Relaxed structures from a DFT study of a regular Si-O bond near the interface of SiO2 on relaxed Si0.25Ge0.75(001)

They can include metastable forms and reference structures, such as a clean host or a free molecule. Learned potentials proposed many of the starting structures, and made any amorphous part.

A reaction's end (Ge70H6O72Si66), relaxed in HSE06:
214
Lattice="11.2212 0 0 0 11.2212 0 0.0683 0.5976 30.4881" pbc="T T T"
O 10.567 5.573 0.122
O 11.14 0.31 0.373
Ge 6.68 1.17 0.502
Ge 1.672 7.419 0.493
O 5.379 9.294 0.465
O 3.586 11.117 0.457
Si 4.801 4.827 0.728
Si 6.685 6.379 0.744
Si 0.973 1.482 0.809
Si 10.087 10.367 0.836
Si 9.635 4.497 0.903
Si 5.886 8.37 1.723
Si 2.765 0.378 1.822
Ge 5.675 2.933 1.928
Ge 2.91 5.816 1.881
Ge 8.345 0.186 2.035
Ge 0.105 8.641 1.97
Ge 11.06 3.037 2.11
Ge 8.315 5.75 2.34
Ge 4.176 1.607 3.332
Ge 1.463 4.405 3.338
Ge 4.302 7.267 3.289
Ge 7.052 9.818 3.328
Ge 1.587 10.029 3.319
Ge 9.867 7.274 3.431
Ge 9.714 1.597 3.518
Ge 7.013 4.185 3.593
Ge 0.041 0.137 4.746
Si 2.921 8.626 4.748
Ge 5.59 11.305 4.687
Si 2.833 3.007 4.761
Ge 5.572 5.746 4.79
Ge 0.035 5.783 4.781
Si 8.482 8.613 4.831
Si 8.442 2.939 4.992
Ge 1.441 1.595 6.135
Ge 1.479 7.225 6.124
Ge 7.066 7.166 6.144
Ge 6.999 1.484 6.19
Si 4.179 4.364 6.174
Si 9.864 4.38 6.204
Si 4.234 9.974 6.158
Si 9.861 9.982 6.171
Ge 2.85 0.157 7.546
Ge 5.637 8.593 7.539
Ge 0.033 2.983 7.569
Ge 5.593 2.961 7.551
Ge 2.825 5.773 7.564
Ge 8.463 5.764 7.578
Ge 0.032 8.596 7.559
Ge 8.468 11.344 7.581
Ge 4.208 1.579 9.011
Ge 9.845 1.575 8.993
Ge 7.055 4.332 8.984
Ge 1.443 4.359 9.005
Ge 4.227 7.197 8.976
Ge 9.835 7.197 9.004
Ge 7.058 9.95 8.998
Ge 1.458 9.973 9
Si 2.848 2.995 10.399
Si 8.474 2.969 10.381
Ge 11.219 5.739 10.401
Ge 5.614 5.752 10.374
Si 2.861 8.585 10.39
Si 8.438 8.586 10.394
Ge 0.029 11.375 10.413
Ge 5.642 11.375 10.4
Si 9.81 9.96 11.736
Ge 1.467 1.61 11.798
Ge 7.087 1.597 11.784
Si 9.823 4.328 11.774
Si 4.216 4.367 11.764
Ge 1.456 7.155 11.754
Ge 7.032 7.181 11.768
Si 4.242 9.961 11.753
Ge 8.427 5.722 13.14
Ge 11.184 8.542 13.082
Ge 2.913 11.384 13.149
Ge 11.244 3.01 13.213
Ge 5.66 3.052 13.152
Ge 2.83 5.715 13.199
Ge 5.589 8.572 13.188
Ge 8.488 11.364 13.177
Ge 1.397 9.954 14.412
Ge 9.838 7.09 14.548
Ge 4.345 1.606 14.574
Ge 9.842 1.6 14.628
Ge 4.14 7.187 14.634
Ge 7.091 9.921 14.576
Ge 1.451 4.344 14.723
Ge 7.003 4.454 14.675
Si 8.513 8.527 15.927
Si 2.661 8.594 15.917
Ge 0.091 11.348 15.936
Si 2.889 2.872 16.035
Si 8.432 3.018 15.982
Ge 5.763 11.371 15.993
Ge 11.241 5.819 16.128
Ge 5.572 5.911 16.13
Ge 3.773 10.374 17.019
Si 2.047 0.863 17.109
Si 10.318 9.517 17.095
Si 7.219 1.559 17.342
Si 0.83 7.836 17.254
Si 4.27 4.293 17.373
Si 7.069 7.372 17.415
Ge 9.917 4.199 17.48
H 10.938 3.152 17.954
O 8.419 0.917 18.293
O 7.766 6.264 18.367
O 6.485 8.518 18.449
Si 5.546 2.669 18.541
O 3.308 5.08 18.489
H 3.972 10.018 18.49
O 9.908 9.962 18.63
O 1.862 0.815 18.767
O 1.008 7.706 18.904
O 4.363 1.603 18.953
Si 8.89 5.487 19.222
Si 9.013 11.085 19.368
O 0.907 5.224 19.646
Si 2.931 1.592 19.703
Si 2.396 4.63 19.75
O 2.289 3.049 19.834
O 9.948 6.587 19.787
O 6.19 3.173 19.938
Si 6.654 9.142 19.934
Si 0.327 6.7 19.973
O 7.712 10.355 20
O 9.96 0.611 20.471
O 8.146 4.808 20.498
O 5.211 9.676 20.468
Si 6.702 4.264 20.992
O 7.148 8.005 20.993
O 3 5.122 21.15
O 5.591 5.436 21.053
O 3.191 1.008 21.168
O 3.963 7.516 21.269
O 0.67 7.145 21.482
Si 4.226 5.984 21.705
Si 4.422 8.997 21.719
Si 10.567 11.479 21.942
H 6.467 0.464 21.977
O 3.139 9.848 22.185
O 10.08 9.964 22.177
O 0.958 11.479 22.177
O 6.848 3.51 22.398
Si 2.566 11.361 22.365
Si 6.937 8.003 22.6
H 6.641 11.48 22.669
O 5.536 8.787 22.901
O 9.91 1.25 23.029
Si 0.506 6.902 23.066
O 6.906 6.495 23.163
O 4.212 5.837 23.312
O 11.029 5.484 23.388
O 8.145 8.706 23.356
Si 9.668 9.149 23.493
O 10.741 7.99 23.71
O 3.11 0.664 23.797
O 1.926 7.003 23.812
Si 6.575 3.072 23.92
O 5.204 2.248 24.083
O 7.736 2.047 24.368
Si 9.343 1.964 24.359
O 9.898 3.455 24.382
Si 3.208 6.31 24.492
Si 10.148 5.001 24.652
Si 7.179 5.939 24.662
O 6.562 4.444 24.799
O 8.777 5.834 24.833
O 9.671 10.059 24.789
Si 4.086 1.392 24.869
O 2.805 5.018 25.354
O 3.939 7.39 25.438
O 9.807 1.209 25.713
O 3.191 2.446 25.692
O 6.535 7.008 25.707
O 4.753 11.585 25.946
O 10.975 5.176 26.02
Si 10.223 10.902 26.006
O 0.615 10.774 26.117
Si 3.22 3.88 26.41
Si 5.195 7.6 26.435
O 5.218 9.165 26.865
O 4.652 4.192 27.084
Si 4.508 10.589 27.215
O 9.581 10.295 27.361
O 2.903 10.44 27.376
Si 1.421 11.03 27.502
O 2.183 3.845 27.621
Si 10.73 5.088 27.603
O 1.32 1.381 27.803
O 5.015 6.715 27.778
O 9.228 5.589 27.96
O 10.94 3.562 28.146
Si 5.24 5.171 28.22
O 6.8 4.765 28.345
O 0.58 6.094 28.295
Si 1.172 2.868 28.384
Si 10.302 9.754 28.701
O 0.638 10.233 28.673
O 5.038 11.164 28.655
O 10.348 8.159 28.876
Si 8.069 5.436 29.074
Si 0.176 7.083 29.514
H 7.436 2.318 29.745
O 4.524 4.991 29.657
O 7.531 6.831 29.748
O 1.554 2.832 29.945
O 9.499 10.389 29.943
O 8.669 4.482 30.257
Si 5.103 11.334 30.291
H 2.745 9.035 30.443

A reaction's end (Ge70H6O72Si66), relaxed in HSE06:
214
Lattice="11.2212 0 0 0 11.2212 0 0.0683 0.5976 30.4881" pbc="T T T"
O 10.532 5.589 0.135
O 11.1 0.294 0.369
O 3.568 11.119 0.439
Ge 6.662 1.173 0.499
Ge 1.653 7.414 0.488
O 5.358 9.294 0.466
Si 4.781 4.834 0.726
Si 6.667 6.381 0.739
Si 0.939 1.464 0.789
Si 10.057 10.345 0.835
Si 9.61 4.497 0.905
Si 5.864 8.37 1.723
Si 2.74 0.377 1.802
Ge 5.651 2.936 1.92
Ge 2.889 5.817 1.88
Ge 8.321 0.181 2.028
Ge 0.085 8.633 1.968
Ge 11.041 3.033 2.093
Ge 8.288 5.749 2.34
Ge 4.145 1.61 3.315
Ge 1.435 4.406 3.326
Ge 4.276 7.274 3.284
Ge 7.023 9.822 3.324
Ge 1.563 10.033 3.307
Ge 9.84 7.275 3.426
Ge 9.69 1.599 3.504
Ge 6.981 4.189 3.59
Ge 0.015 0.142 4.734
Ge 5.558 0.091 4.676
Si 2.804 3.011 4.746
Si 2.894 8.634 4.74
Ge 5.543 5.753 4.784
Ge 11.228 5.784 4.771
Si 8.454 8.618 4.822
Si 8.416 2.942 4.979
Ge 1.411 1.604 6.122
Ge 1.447 7.232 6.11
Ge 7.036 7.175 6.135
Si 4.204 9.985 6.149
Ge 6.968 1.493 6.175
Si 4.144 4.372 6.158
Si 9.833 4.386 6.193
Si 9.831 9.99 6.157
Ge 2.819 0.17 7.534
Ge 5.558 2.973 7.53
Ge 2.791 5.781 7.548
Ge 5.608 8.605 7.528
Ge 11.221 8.605 7.542
Ge 11.225 2.993 7.557
Ge 8.433 5.773 7.566
Ge 8.436 11.352 7.565
Ge 4.176 1.598 8.995
Ge 9.81 1.588 8.973
Ge 7.011 4.347 8.963
Ge 1.407 4.376 8.994
Ge 4.191 7.208 8.956
Ge 9.801 7.212 8.99
Ge 1.421 9.987 8.981
Ge 7.026 9.964 8.988
Si 8.428 2.982 10.349
Si 2.816 3.015 10.384
Ge 5.58 5.774 10.359
Ge 11.181 5.759 10.388
Si 2.824 8.599 10.364
Si 8.406 8.601 10.384
Ge 5.61 11.396 10.383
Ge 11.212 11.387 10.395
Si 9.761 4.349 11.736
Si 4.183 4.391 11.748
Ge 1.419 7.183 11.737
Si 4.204 9.976 11.72
Si 9.777 9.977 11.728
Ge 1.43 1.624 11.771
Ge 7.059 1.613 11.77
Ge 6.992 7.205 11.759
Ge 5.634 3.076 13.13
Ge 8.379 5.738 13.126
Ge 11.154 8.569 13.081
Ge 2.877 11.391 13.115
Ge 11.175 3.023 13.152
Ge 2.799 5.752 13.177
Ge 5.553 8.613 13.172
Ge 8.452 11.375 13.172
Ge 1.368 9.984 14.417
Ge 4.315 1.612 14.52
Ge 9.788 7.115 14.529
Ge 9.816 1.615 14.608
Ge 1.362 4.376 14.631
Ge 4.107 7.235 14.617
Ge 7.046 9.951 14.589
Ge 6.957 4.479 14.673
Si 2.779 2.875 15.877
Si 8.465 8.536 15.928
Si 2.635 8.632 15.929
Ge 0.066 11.379 15.946
Si 8.411 3.035 15.955
Ge 5.734 11.43 16.007
Ge 11.203 5.842 16.088
Ge 5.504 5.943 16.12
Ge 3.745 10.425 17.03
Si 2.038 0.935 17.087
Si 10.277 9.538 17.084
Si 4.133 4.248 17.181
Si 0.787 7.847 17.239
Si 7.208 1.615 17.362
Ge 9.904 4.212 17.438
Si 7.04 7.366 17.438
H 10.932 3.166 17.901
O 8.373 0.936 18.332
Si 5.568 2.896 18.398
O 3.187 4.882 18.411
O 7.736 6.252 18.384
O 6.505 8.524 18.49
H 3.948 10.111 18.514
O 9.876 9.985 18.621
O 1.933 1.01 18.74
O 0.935 7.687 18.887
H 6.124 4.141 19.005
O 4.409 1.972 19.131
Si 8.859 5.437 19.205
Si 9.004 11.105 19.39
O 0.857 5.206 19.65
Si 2.961 1.711 19.775
Si 2.35 4.621 19.766
O 9.894 6.535 19.823
Si 0.276 6.68 19.972
Si 6.684 9.134 19.979
O 7.729 10.361 20.069
O 2.226 3.079 20.167
O 8.143 4.654 20.439
O 9.986 0.608 20.485
O 6.577 2.513 20.494
O 5.242 9.676 20.515
O 3.01 5.336 21.031
O 7.172 7.986 21.035
O 3.243 0.876 21.116
H 6.322 1.812 21.095
Si 6.849 4.005 21.149
O 5.587 5.023 21.143
O 4.313 7.435 21.448
O 0.644 7.173 21.462
Si 4.336 5.848 21.748
Si 4.539 8.99 21.814
Si 10.597 11.471 21.957
O 3.188 9.767 22.235
O 10.093 9.96 22.19
O 0.996 11.444 22.198
Si 2.612 11.296 22.354
Si 6.985 7.995 22.648
O 7.176 3.602 22.67
O 9.922 1.241 23.041
O 5.697 8.952 22.977
Si 0.578 6.927 23.053
O 6.774 6.5 23.226
O 4.195 5.582 23.335
O 11.072 5.527 23.386
O 8.294 8.514 23.376
Si 9.752 9.128 23.516
O 3.202 0.659 23.749
O 2.032 6.978 23.731
O 10.914 8.063 23.765
O 5.331 2.214 24.092
Si 6.697 3.079 24.114
Si 9.441 1.961 24.409
O 9.991 3.454 24.365
Si 3.255 6.247 24.472
O 7.835 2.041 24.593
Si 10.181 5.013 24.628
O 8.789 5.82 24.745
Si 7.186 5.944 24.704
Si 4.147 1.393 24.846
O 9.651 10.072 24.788
O 6.574 4.457 24.977
O 4.058 7.353 25.331
O 2.768 5.063 25.434
O 3.234 2.478 25.604
O 9.994 1.204 25.724
O 6.629 7.036 25.775
O 10.959 5.212 26.019
Si 10.278 10.865 26.006
O 4.756 11.591 25.959
O 0.658 10.638 26.12
Si 3.211 3.867 26.409
Si 5.233 7.595 26.419
O 5.223 9.158 26.853
O 4.631 4.157 27.111
Si 4.524 10.582 27.22
O 9.602 10.296 27.361
O 2.926 10.416 27.407
Si 1.432 10.97 27.508
O 2.159 3.772 27.596
Si 10.708 5.069 27.597
O 4.982 6.7 27.743
O 1.279 1.329 27.754
O 9.207 5.573 27.954
O 10.905 3.525 28.094
Si 5.216 5.166 28.219
Si 1.127 2.813 28.346
O 0.567 6.041 28.322
O 6.776 4.765 28.354
Si 10.304 9.732 28.702
O 0.644 10.204 28.697
O 5.06 11.161 28.653
O 10.347 8.133 28.843
Si 8.05 5.436 29.072
Si 0.162 7.063 29.514
H 7.415 2.315 29.737
O 4.493 5.011 29.655
O 7.515 6.834 29.743
O 1.504 2.787 29.907
O 9.485 10.35 29.94
O 8.65 4.482 30.255
Si 5.094 11.335 30.291
H 2.725 9.029 30.437
